According to HSE06 on r2SCAN geometries, an O atom (bonded to 3 In; 1.79 Å from the defect) at interstitial H (charge +1; as a hydroxyl; nearest metals Ga at 2.3 Å, In at 2.8 Å, In at 2.9 Å, In at 3.2 Å and In at 3.3 Å) in a-InGaZnO4 at a low density of 5.53 g/cm³ (remark: such values missed their lab check; a learned potential made the glass) has an electric quadrupole coupling constant C_Q of the O-17 nucleus of -3.75 MHz.